Relaxed structures from a DFT study of one added water molecule (whole or as two hydroxyls) in amorphous In-Ga-Zn oxide (In:Ga:Zn = 1:1:2)

They can include metastable forms and reference structures, such as a clean host or a free molecule. Learned potentials proposed many of the starting structures, and made any amorphous part.

A periodic cell (Ga18H2In18O91Zn36), relaxed in r2SCAN:
165
Lattice="12.7268 0 0 0 12.7268 0 0 0 12.7268" pbc="T T T"
O 5.221 10.005 0.024
Zn 10.151 8.867 0.277
In 4.602 2.445 0.387
O 4.555 0.297 0.567
Ga 10.596 2.568 0.696
Ga 2.211 5.053 0.701
O 3.606 6.307 0.748
O 8.138 8.948 0.651
Zn 7.804 0.933 0.832
O 11.091 4.43 0.762
Ga 9.751 5.67 0.92
In 5.753 5.837 0.926
Zn 8.425 10.851 0.923
O 7.984 5.029 1.033
O 12.037 8.692 0.979
O 0.941 11.698 1.119
O 10.724 0.557 1.324
Zn 2.475 7.878 1.502
O 0.636 2.154 1.579
O 6.465 2.059 1.654
Zn 12.598 0.431 1.986
In 5.146 9.566 2.13
O 8.301 12.239 2.196
O 9.572 6.839 2.3
O 5.923 7.646 2.33
Zn 7.925 7.881 2.274
Zn 7.277 3.684 2.431
O 1.517 4.88 2.369
O 3.919 2.473 2.502
O 3.137 9.838 2.485
Ga 2.068 11.333 2.503
O 10.656 2.816 2.643
In 12.442 3.921 2.645
O 10.586 10.728 2.611
In 5.002 0.543 2.694
O 5.817 11.325 2.756
Zn 2.062 2.042 2.925
O 5.798 4.945 2.853
Zn 12.529 8.819 2.867
Ga 10.068 12.494 2.941
O 2.807 0.12 3.244
O 1.537 7.766 3.193
O 8.184 9.053 3.747
O 0.876 10.509 3.785
O 11.87 0.175 3.903
Ga 10.401 6.663 3.917
O 11.801 5.464 3.965
Zn 1.763 5.975 3.973
Ga 9.885 9.739 3.958
Ga 9.663 2.69 4.13
In 4.521 3.679 4.083
O 11.116 8.357 4.112
O 9.136 0.899 4.164
O 8.075 3.581 4.22
In 5.213 6.755 4.183
In 7.335 11.72 4.188
O 0.858 2.861 4.32
O 6.088 0.696 4.471
O 3.61 5.502 4.46
In 2.487 9.246 4.559
O 4.479 8.645 4.79
Ga 12.598 11.555 4.968
O 9.251 11.133 5.072
O 9.274 6.164 5.23
Zn 3.001 0.149 5.278
Zn 12.33 1.724 5.268
Zn 6.994 2.146 5.304
O 3.432 2.102 5.456
Zn 7.51 8.673 5.528
Zn 7.6 5.085 5.631
O 3.411 11.026 5.587
O 10.61 2.608 5.722
O 5.837 3.698 5.725
O 6.577 6.898 5.743
O 6.612 10.442 5.688
O 0.95 0.033 5.941
O 1.339 5.432 5.877
Zn 12.115 5.439 5.851
O 11.74 10.255 5.941
Zn 9.525 0.736 6.056
Ga 4.89 10.067 6.066
In 1.94 3.462 6.168
O 1.594 8.43 6.24
Ga 12.639 8.876 6.788
O 7.993 1.583 6.889
O 11.696 7.27 6.868
Zn 4.742 2.635 6.988
Zn 9.646 6.848 6.952
O 8.849 8.737 6.984
In 9.874 10.596 7.042
Zn 2.162 6.758 7.066
O 10.618 12.5 7.207
O 0.532 2.368 7.305
Zn 9.859 3.535 7.339
O 8.449 4.834 7.425
O 11.592 4.713 7.549
Zn 5.682 7.474 7.471
Ga 0.96 0.608 7.704
O 3.968 6.618 7.688
O 3.275 3.654 7.841
O 5.107 9.372 7.8
O 5.273 1.097 8.001
Ga 7.099 0.928 8.355
O 0.085 9.619 8.466
Ga 4.095 5.094 8.643
Ga 11.867 6.343 8.558
O 2.34 12.666 8.73
O 1.031 6.726 8.837
O 7.049 7.005 8.796
O 7.367 11.875 8.783
Zn 10.727 0.547 8.902
O 10.367 2.526 8.976
O 5.803 4.44 8.974
Ga 7.49 5.219 8.95
O 10.055 6.976 9.014
In 12.285 3.288 9.083
In 8.519 8.437 9.088
Zn 5.97 10.522 9.056
O 12.628 0.405 9.188
O 9.808 10.176 9.192
H 4.053 8.302 9.357
In 4.099 0.46 9.575
In 1.457 8.651 9.709
O 7.339 1.946 9.881
Zn 11.527 9.885 9.963
O 11.857 5.254 10.122
O 3.549 8.271 10.194
Ga 1.124 12.148 10.241
O 3.278 5.286 10.319
Zn 5.917 3.121 10.367
O 1.083 3.34 10.442
O 7.258 9.562 10.36
O 9.704 0.289 10.502
Zn 9.136 2.235 10.524
O 8.455 4.677 10.481
Zn 1.148 5.426 10.486
O 4.868 11.512 10.541
Zn 10.049 5.775 10.641
O 2.004 10.539 10.618
In 8.457 11.354 10.556
Zn 2.964 3.364 10.704
O 4.357 2.065 10.847
O 12.515 8.528 11.022
O 12.341 11.336 11.178
Zn 4.047 6.701 11.425
Zn 3.622 9.869 11.523
O 1.802 0.616 11.56
O 11.642 1.918 12.003
O 5.866 7.012 11.967
Zn 6.707 8.695 12.02
In 10.983 12.585 12.088
Zn 0.836 2.314 12.246
Zn 7.733 3.956 12.164
O 9.825 10.714 12.207
O 5.772 4.003 12.28
O 1.053 5.972 12.333
O 10.241 6.882 12.282
Ga 5.521 11.822 12.294
O 7.325 12.138 12.294
H 1.978 0.102 12.366
Zn 12.255 7.083 12.385
In 0.584 9.981 12.525
O 8.888 2.369 12.596
O 2.709 3.418 12.716
O 2.333 8.877 12.663

A periodic cell (Ga18H2In18O91Zn36), relaxed in HSE06:
165
Lattice="12.7268 0 0 0 12.7268 0 0 0 12.7268" pbc="T T T"
O 2.718 3.421 0.002
O 5.219 10.018 0
Zn 10.149 8.868 0.271
In 4.607 2.449 0.391
O 4.586 0.314 0.563
O 8.133 8.948 0.646
Ga 10.594 2.568 0.703
Ga 2.204 5.051 0.702
Zn 7.801 0.932 0.837
O 11.079 4.426 0.782
O 3.597 6.304 0.753
Ga 9.75 5.672 0.925
In 5.742 5.836 0.926
Zn 8.41 10.858 0.897
O 7.985 5.039 1.025
O 12.038 8.702 0.983
O 0.962 11.697 1.132
O 10.727 0.539 1.323
Zn 2.482 7.88 1.505
O 0.638 2.155 1.591
O 6.468 2.064 1.656
Zn 12.597 0.429 1.989
In 5.147 9.583 2.083
O 8.305 12.226 2.194
O 9.56 6.827 2.309
O 5.902 7.67 2.335
Zn 7.92 7.887 2.269
Zn 7.281 3.698 2.426
O 1.496 4.885 2.36
O 3.934 2.477 2.507
O 3.162 9.838 2.511
Ga 2.087 11.327 2.512
O 10.672 2.801 2.645
O 10.6 10.729 2.632
In 5.018 0.548 2.683
In 12.441 3.915 2.655
O 5.824 11.324 2.725
O 5.803 4.962 2.84
Zn 2.074 2.046 2.928
Zn 12.53 8.814 2.876
Ga 10.068 12.484 2.936
O 2.827 0.117 3.236
O 1.541 7.774 3.198
O 8.192 9.048 3.742
O 0.896 10.514 3.795
O 11.882 0.167 3.909
Ga 10.396 6.658 3.917
O 11.787 5.453 3.966
Zn 1.776 5.974 3.963
Ga 9.883 9.738 3.959
Ga 9.673 2.677 4.126
In 4.528 3.695 4.069
O 11.106 8.353 4.109
O 9.151 0.891 4.152
O 8.092 3.571 4.209
In 5.21 6.775 4.18
In 7.325 11.695 4.171
O 0.859 2.864 4.328
O 6.104 0.676 4.446
O 3.628 5.509 4.427
In 2.487 9.245 4.569
O 4.442 8.609 4.857
Ga 12.609 11.553 4.97
O 9.232 11.119 5.076
O 9.281 6.164 5.237
Zn 2.999 0.143 5.268
Zn 12.333 1.712 5.255
Zn 7.004 2.131 5.282
O 3.419 2.108 5.447
Zn 7.511 8.675 5.52
Zn 7.611 5.083 5.631
O 3.409 11.021 5.595
O 10.612 2.592 5.719
O 5.837 3.674 5.692
O 6.574 6.895 5.728
O 6.588 10.427 5.653
Zn 12.139 5.456 5.848
O 1.361 5.421 5.874
O 11.749 10.258 5.944
O 0.949 0.036 5.952
Zn 9.511 0.726 6.047
Ga 4.879 10.055 6.073
In 1.937 3.452 6.172
O 1.586 8.431 6.238
Ga 12.642 8.878 6.791
O 7.982 1.571 6.88
Zn 9.659 6.866 6.946
O 11.703 7.272 6.866
Zn 4.732 2.632 6.964
O 8.854 8.748 6.981
In 9.884 10.591 7.034
Zn 2.165 6.764 7.067
O 10.582 12.49 7.211
O 0.55 2.37 7.335
Zn 9.871 3.533 7.339
O 8.443 4.812 7.427
O 11.6 4.72 7.545
Zn 5.678 7.473 7.469
Ga 0.971 0.607 7.713
O 3.965 6.625 7.716
O 3.284 3.668 7.818
O 5.123 9.379 7.801
O 5.28 1.113 8.005
Ga 7.102 0.937 8.355
O 0.074 9.605 8.469
Ga 4.095 5.09 8.645
Ga 11.868 6.349 8.553
O 1.023 6.738 8.841
O 7.071 7.008 8.776
O 7.356 11.891 8.805
O 2.351 12.711 8.76
Zn 10.74 0.551 8.896
Ga 7.495 5.222 8.947
O 10.393 2.526 8.983
O 5.803 4.459 8.988
O 10.062 6.99 9.009
In 12.289 3.317 9.073
In 8.525 8.442 9.071
Zn 5.972 10.525 9.067
O 12.628 0.325 9.162
O 9.807 10.172 9.182
H 4.013 8.263 9.372
In 4.12 0.474 9.568
In 1.436 8.655 9.714
O 7.347 1.965 9.872
Zn 11.532 9.911 9.967
O 11.856 5.259 10.11
O 3.516 8.259 10.206
O 3.273 5.275 10.317
Ga 1.13 12.147 10.25
Zn 5.909 3.122 10.361
O 1.067 3.337 10.446
O 7.278 9.557 10.351
O 9.712 0.276 10.5
Zn 9.143 2.216 10.527
O 8.452 4.699 10.482
Zn 1.143 5.426 10.489
In 8.464 11.351 10.544
O 4.862 11.531 10.537
Zn 10.05 5.792 10.636
O 1.994 10.534 10.595
Zn 2.95 3.362 10.723
O 4.35 2.067 10.843
O 12.518 8.544 11.033
O 12.344 11.341 11.21
Zn 4.036 6.69 11.428
Zn 3.603 9.877 11.514
O 1.765 0.592 11.601
O 11.631 1.907 12.02
O 5.849 7.014 11.986
Zn 6.712 8.69 12.006
In 10.973 12.585 12.09
Zn 7.738 3.967 12.161
O 9.82 10.714 12.195
Zn 0.822 2.304 12.252
O 5.774 3.997 12.29
O 1.057 5.98 12.334
O 10.248 6.878 12.291
Ga 5.525 11.833 12.279
O 7.328 12.136 12.281
H 1.861 0.069 12.412
Zn 12.261 7.098 12.394
In 0.575 9.988 12.538
O 8.891 2.37 12.6
O 2.328 8.925 12.696
